Calculations on Co2Sb2O5 (Pnnm) with r2SCAN+U+rVV10 yield a largest local moment of 2.49 μ_B, a volume magnetization μ0M of 0.00 T and an energy change from FM to the most stable non-FM ordering of -25 meV per magnetic atom.

With r2SCAN+rVV10, we obtain for CuSc2Te2F4 (C2/m) a volume of 20.1 Å3/atom.